We ran r2SCAN+rVV10 on trigonal Ca1 Sb2 Zn2 in P-3m1, No. 164 and found that its field gradient Vzz at Ca is 0.17 10²¹ V/m², its asymmetry η of the gradient at Ca is 0.00, its frequency of ⁴³Ca's highest NQR line is 0.04 MHz and its quadrupole coupling of ⁴³Ca is 0.17 MHz.